DFT results

conversion of surface-bound Me-amd and H2O2 into surface-bound HMe-amd and OOH on iridium (111), HMe-amd: N,N'-dimethylacetamidine, Me-amd: N,N'-dimethylacetamidinate by optB88-vdW//rev-vdW-DF2 (remark: not checked against measurements) → reaction energy E_rxn, non-interacting separate adsorbates 0.14 eV
acetylacetone (enol) adsorbed on bare β-Ga2O3(010), coverage 0.73 per nm², intact by r2SCAN+rVV10 (remark: the surface is metastable, as it has a lower form; at best metastable, as a reacted form is lower in r2SCAN+rVV10; a bond of the surface opens) → energy of adsorption, negative when adsorption is favorable -2.29 eV
an extra Ba atom in organosilicate glass (SiCOH) with two methyl groups to three Si, charge +1, Fermi level at mid-gap, mean over cells' lowest sites by r2SCAN meta-GGA (remark: not checked against measurements; the glass is a bond-switching model) → solution energy referenced to bulk Ba -0.79 eV, solution energy (atomic Ba reference) -2.80 eV
defect complex V_O + 2 H near the heterointerface of a monoclinic HfO2(001) film on amorphous SiO2, 1.5 Å into the monoclinic HfO2 from interface 1 by HISS (remark: one site in one model; a metastable level in HSE06; the passivant doesn't stay bonded at the defect; its depth differs with its charge; the same calculation in HSE06 missed its lab check) → (+3/+2) charge transition level above the VBM of monoclinic HfO2 1.85 eV
gas-phase dissociative ionization e⁻ + BMe(NEt2) → BMe + NEt2⁺ (rearranged) + 2 e⁻ by ωB97M-V//ωB97X-D3(BJ) (remark: not checked against measurements) → 0 K thermochemical threshold energy 9.06 eV
carbon-doped oxide (SiCOH) with two CH3 for every three Si (amorphous Si27C18O45H54 model), one H2 molecule, at one cell's lowest site, centred 2.83 Å from the nearest atom of the undisturbed glass, closest contact H to H 2.81 Å by r2SCAN+rVV10 (remark: not checked against measurements; the glass is a bond-switching model) → energy of solution from the gas phase (negative if energetically favourable) -0.14 eV, zero-point correction to the dissolution energy 0.05 eV
TiN (space group Fm-3m), open step along [11-2] on the N-ended (111) surface, unreconstructed, one layer high, from the vicinal (375) surface with terraces 7.4 Å wide, second lowest-energy edge termination in PBEsol at midway chemical potentials, whose least coordinated atom is N with 2 neighbours, stoichiometric, for the N atom with 4 neighbours within 2.53 Å by GGA-PBEsol → outward displacement from the bulk position normal to the vicinal surface -0.18 Å, average bond length change relative to bulk -4.7 %
the reaction Ru(Me-amd)(CO)2* → Ru(CO)2* + Me-amd* on Al-terminated RuAl(100), Me-amd: N,N'-dimethylacetamidinate by r2SCAN+rVV10//rev-vdW-DF2 (remark: this method puts whole depositions too far uphill) → reaction energy E_rxn, non-interacting separate adsorbates -0.43 eV
Sr on free-standing graphene with an N_4 divacancy (N substituting rim carbons), where it lands by r2SCAN+rVV10 (remark: this method missed its lab check) → perpendicular distance from the mid-plane of the sheet 1.51 Å
the aqueous conversion of [Fe(C4H4O5)(H2O)4]⁺ (octahedral, sextet, ligand bound by 1 alcohol O and 1 carboxyl O, protonated at carboxyl O) to [Fe(C4H4O5)(H2O)3]⁺ (octahedral, sextet, ligand bound by 1 alcohol O and 2 carboxyl O, protonated at carboxyl O), balanced by liquid water; ligand, in any protonation state: L-malate by r2SCAN-D4/SMD//B3LYP-D4 with no outer waters (remark: not checked against measurements) → standard-state Gibbs free energy change (25 °C) 13.9 kJ/mol
gas-phase dissociative ionization e⁻ + TeH(NHMe) → TeH⁺ + NHMe + 2 e⁻ by PBE0-D3(BJ)//ωB97X-D3(BJ) (remark: not checked against measurements) → 0 K thermochemical threshold energy 10.88 eV
clean AlN(10-10) surface, F atom (bonded to Al of the surface; one of 2 alike) of reacted WF6 (split into F4W (on Al and N) and 2 × F (on Al)), coverage 1.08 per nm² by r2SCAN+rVV10 (remark: other products may be lower) → fluorine–aluminum bond distance to the surface 1.66 Å, height above the topmost non-hydrogen atom of the adsorbate-free surface 1.7 Å
a-InGaZnO4 model prepared by cooling at 270 K/ps, In atom (with a share of the trapped electrons; neighbours O at 2.09, 2.14, 2.15 and 2.44 Å; nearest metal In at 2.86 Å; 2.17 Å from the defect) at an O vacancy (charge 0; the missing O was bonded to 2 In and 1 Ga; nearest metals In at 1.0 Å, In at 2.2 Å, Ga at 2.9 Å, Ga at 3.4 Å and Zn at 3.7 Å) by HSE06 ΔSCF on r2SCAN geometries (remark: not checked against measurements; a learned potential made the glass; the structure isn't a minimum in HSE06) → ΔBE(In 3d) relative to the In mean in the defect-free film -0.60 eV
6-atom molybdenum nucleus on the surface of monolayer MoSe2, unreacted with the surface by HSE06+D3(BJ)//r2SCAN+rVV10 (remark: the same calculation in r2SCAN+rVV10 missed its lab check; rests on an intact structure that is metastable against reacting with the surface) → energy of the heaped or upright form less the flat-lying form -1.33 eV
cubic BN (space group F-43m), In on the B site (In_{B}), neutral by HSE06 hybrid DFT (remark: from a small supercell, whose images affect the defect strongly) → diagonal element of the isotropic on-site force-constant matrix of In 42.1 eV/Å²
cubic perovskite SrTiO3, Ga on the Sr site (Ga_{Sr}) by DD-RSH-CAM (remark: this method missed its lab check) → charge-state transition level (+1/−1) referenced to the VBM 3.53 eV, charge-state transition level (+1/−1) under the CBM 0.73 eV